Calculated properties

PBE0-D3(BJ)/SMD//B3LYP-D4 gives the aqueous cleavage of the Si-O bond of Si(OPO(OH)2)(OSiH3)2-OSiH3 (a cluster model of SiO2) by HF (associative attack at 1 molar etchant, with 3 more water molecules included explicitly) (remark: this method missed its lab check) a Δ‡G at 25 °C (greatest increase from the reactants or any preceding local minimum) of 42.6 kJ/mol and a lg(k/s⁻¹) per bond from Eyring theory at 25 °C and c(etchant) = 1 mol/L of 5.3.
r²SCAN-D4/SMD//B3LYP-D4 predicts that HF₂⁻-mediated Ge–O bond scission in the SiGe model cluster GeH₂(SiH₃)-OH in water (plus 3 explicit H2O, etchant conc. 1 M, proceeding associatively on a path other than the lowest found) (remark: this method missed its lab check; rough, as a constrained structure stands in for a saddle) has a Δ‡G at 25 °C (greatest increase from the reactants or any preceding local minimum) of 46.1 kJ/mol.